Relaxed structures from a DFT study of the reaction AlCl3(g) → AlCl2* + Cl* (dissociative adsorption) at two bonded surface atoms (bare Ge and bare Ge) on otherwise H-covered Ge(110)

They can include metastable forms and reference structures, such as a clean host or a free molecule. Learned potentials proposed many of the starting structures, and made any amorphous part.

A slab (AlCl3Ge60H22), relaxed in r2SCAN+rVV10 with the first 24 atoms held:
86
Lattice="12.0007 0 0 0 11.3144 0 0 0 25" pbc="T T F"
H 0 0.889 6
H 4 0.889 6
H 8.001 0.889 6
H 2 3.354 6
H 6 3.354 6
H 10.001 3.354 6
H 0 6.546 6
H 4 6.546 6
H 8.001 6.546 6
H 2 9.011 6
H 6 9.011 6
H 10.001 9.011 6
Ge 0 0 7.257
Ge 4 0 7.257
Ge 8.001 0 7.257
Ge 2 4.243 7.257
Ge 6 4.243 7.257
Ge 10.001 4.243 7.257
Ge 0 5.657 7.257
Ge 4 5.657 7.257
Ge 8.001 5.657 7.257
Ge 2 9.9 7.257
Ge 6 9.9 7.257
Ge 10.001 9.9 7.257
Ge 0 1.421 9.234
Ge 3.999 1.418 9.235
Ge 8.001 1.421 9.232
Ge 2.002 2.835 9.25
Ge 5.998 2.829 9.232
Ge 10.001 2.83 9.235
Ge 0.003 7.069 9.231
Ge 3.998 7.07 9.245
Ge 8 7.07 9.235
Ge 1.999 8.485 9.237
Ge 6.001 8.482 9.237
Ge 10.001 8.478 9.231
Ge 4.001 0.001 11.222
Ge 8.008 0.005 11.218
Ge 6.004 4.241 11.225
Ge 10.001 4.239 11.23
Ge 8.003 5.658 11.227
Ge 11.999 5.657 11.22
Ge 1.997 9.908 11.221
Ge 6.007 9.91 11.219
Ge 9.997 9.894 11.217
Ge 11.991 11.31 11.215
Ge 1.993 4.232 11.268
Ge 3.998 5.653 11.253
Ge 4.005 1.39 13.228
Ge 8.016 1.401 13.221
Ge 11.972 1.382 13.219
Ge 1.981 2.766 13.245
Ge 6.01 2.801 13.195
Ge 10.001 2.837 13.233
Ge 8.009 7.076 13.216
Ge 11.994 7.076 13.199
Ge 4.009 7.163 13.213
Ge 1.972 8.515 13.223
Ge 6.036 8.521 13.226
Ge 10.003 8.497 13.218
Ge 3.946 5.467 14.959
Ge 6.041 4.237 15.16
Ge 10.026 4.279 15.201
Ge 0.039 5.65 15.156
Ge 8.015 5.653 15.19
Ge 1.994 9.922 15.209
Ge 6.009 9.924 15.213
Ge 9.999 9.906 15.207
Ge 4.002 11.293 15.211
Ge 8.009 11.304 15.207
Ge 11.991 11.297 15.21
Ge 1.942 4.116 15.274
H 4.001 0.893 16.446
H 8.019 0.903 16.446
H 11.988 0.907 16.441
H 5.964 3.366 16.421
H 7.976 6.539 16.447
H 0.041 6.561 16.394
H 1.991 9.003 16.442
H 6.016 8.998 16.443
H 9.992 8.994 16.447
H 10.026 3.386 16.453
Cl 3.691 6.256 17.234
Al 2.534 4.262 17.687
Cl 3.929 2.933 18.535
Cl 0.89 4.78 18.892

A slab (AlCl3Ge60H22), relaxed in r2SCAN+rVV10 with the first 24 atoms held:
86
Lattice="12.0007 0 0 0 11.3144 0 0 0 25" pbc="T T F"
H 0 0.889 6
H 4 0.889 6
H 8.001 0.889 6
H 2 3.354 6
H 6 3.354 6
H 10.001 3.354 6
H 0 6.546 6
H 4 6.546 6
H 8.001 6.546 6
H 2 9.011 6
H 6 9.011 6
H 10.001 9.011 6
Ge 0 0 7.257
Ge 4 0 7.257
Ge 8.001 0 7.257
Ge 2 4.243 7.257
Ge 6 4.243 7.257
Ge 10.001 4.243 7.257
Ge 0 5.657 7.257
Ge 4 5.657 7.257
Ge 8.001 5.657 7.257
Ge 2 9.9 7.257
Ge 6 9.9 7.257
Ge 10.001 9.9 7.257
Ge -0.001 1.419 9.237
Ge 4.002 1.417 9.237
Ge 8.001 1.423 9.231
Ge 2.003 2.83 9.246
Ge 5.999 2.832 9.231
Ge 10.002 2.831 9.235
Ge 0.004 7.072 9.232
Ge 3.998 7.067 9.248
Ge 8.001 7.071 9.235
Ge 2.002 8.483 9.235
Ge 6.001 8.48 9.234
Ge 10 8.479 9.232
Ge 8.006 0.008 11.217
Ge 6.003 4.245 11.22
Ge 9.998 4.244 11.227
Ge 8 5.663 11.23
Ge 11.997 5.661 11.225
Ge 2 9.901 11.221
Ge 6.011 9.907 11.214
Ge 9.994 9.896 11.218
Ge 4.004 11.308 11.221
Ge 11.995 11.306 11.219
Ge 2.003 4.25 11.254
Ge 4.009 5.67 11.267
Ge 4.03 1.388 13.222
Ge 7.999 1.407 13.219
Ge 11.965 1.381 13.226
Ge 1.992 2.738 13.214
Ge 6.008 2.828 13.199
Ge 9.993 2.828 13.217
Ge 4.021 7.138 13.242
Ge 8.001 7.065 13.233
Ge 11.993 7.101 13.195
Ge 1.996 8.513 13.228
Ge 6.032 8.521 13.22
Ge 9.985 8.5 13.221
Ge 2.057 4.439 14.958
Ge 5.961 4.254 15.155
Ge 9.987 4.25 15.192
Ge 7.975 5.624 15.202
Ge 11.961 5.666 15.162
Ge 1.999 9.924 15.21
Ge 6.012 9.921 15.21
Ge 9.993 9.912 15.208
Ge 4.008 11.295 15.208
Ge 8.005 11.311 15.207
Ge 11.992 11.293 15.213
Ge 4.059 5.791 15.274
H 4.01 0.9 16.441
H 8.013 0.909 16.446
H 11.987 0.906 16.442
H 5.959 3.344 16.394
H 10.025 3.364 16.448
H 0.038 6.538 16.422
H 2.001 9.01 16.444
H 6.016 8.996 16.442
H 9.982 8.998 16.446
H 7.975 6.517 16.454
Cl 2.318 3.655 17.239
Al 3.469 5.648 17.688
Cl 2.074 6.976 18.537
Cl 5.122 5.147 18.888
